r²SCAN predicts that the Mn-Al compound MnAl in P4/mmm has a net magnetic moment μ of 1.62 μB/atom.